When gaseous SeH(NHtBu) (name: (tert-butylamido)hydridoselenium) is calculated with ωB97X-D3(BJ), the Se-H distance (center to ligand) is 1.481 Å, the Se-N distance is 1.831 Å and the H-Se-N angle is 101 degrees.